Calculated properties

| formula | symmetry | case | expt. | functional | remark | average ε_∞ | directionally averaged long-wavelength refractive index |
|---|---|---|---|---|---|---|---|
| LiGeNO | Pmmn | - | - | GGA-PBEsol | - | 5.246 | 2.290 |
| ZnSe | P3m1 | +1% (0001) biaxial strain | unstrained ZnSe (F-43m): refractive index = 2.4 (mean value); unstrained ZnSe (phase not stated): electronic permittivity = 5.9 (optical dielectric constant) | GGA-PBEsol | doubtful | 7.376 | 2.716 |